First-principles data

Calculations on Hg1 Lu2 O4 (space group P-3m1) with DFT (r2SCAN) yield a crystallographic density Dx of 9.73 g/cm^3, an energy above the convex hull of competing phases of 8 meV/atom and a cohesion energy of 5.79 eV atom⁻¹.